With DFT-PBEsol, we obtain for the (10-10) surface of tantalum molybdenum nitride TaMoN2 in #164 (film thickness 7.5 Å) a mean distance to the nearest neighbour of 2.124 Å, a distance between the film's outermost nuclei of 6.226 Å and a shortest distance between two atoms of 2.091 Å.

With DFT-PBEsol, we obtain for a sodium nitrite(1 0 0) slab in #44 (film thickness 3.5 Å) a mean distance to the nearest neighbour of 1.518 Å, a distance between the film's outermost nuclei of 1.950 Å and a shortest distance between two atoms of 1.258 Å.

Calculations on the (11-20) surface of MgZn3O4 in R3m (8.1 Å film) with DFT-PBEsol yield a mean distance to the nearest neighbour of 1.918 Å, a distance between the film's outermost nuclei of 6.485 Å and a shortest distance between two atoms of 1.845 Å.

With DFT-PBEsol, we obtain for the (0 1 0) surface of chromium tantalum nitride CrTaN2 in #8 (film thickness 6.2 Å) (remark: not the ground state) a mean distance to the nearest neighbour of 1.932 Å, a distance between the film's outermost nuclei of 4.401 Å and a shortest distance between two atoms of 1.767 Å.

With PBE+D3(BJ), we obtain for a sheet of TaSe2 in P63/mmc (5 layers) a mean distance to the nearest neighbour of 2.595 Å, a height between the outermost atoms of 28.79 Å and a mean spacing of the layers of 6.354 Å.

With DFT-PBE, we obtain for an AlGa4As4Sb(1 0 0) slab in #44 (film thickness 8.3 Å) a mean distance to the nearest neighbour of 2.493 Å, a distance between the film's outermost nuclei of 6.921 Å and a shortest distance between two atoms of 2.447 Å.

Calculations on an Al2PAs(11-20) slab in #156 (film thickness 7.9 Å) with DFT-PBEsol yield a mean distance to the nearest neighbour of 2.361 Å, a distance between the film's outermost nuclei of 6.535 Å and a shortest distance between two atoms of 2.312 Å.

With DFT-PBEsol, we obtain for a hafnium germanate(0 0 1) slab in #88 (film thickness 5.2 Å) a mean distance to the nearest neighbour of 1.831 Å, a distance between the film's outermost nuclei of 4.339 Å and a shortest distance between two atoms of 1.785 Å.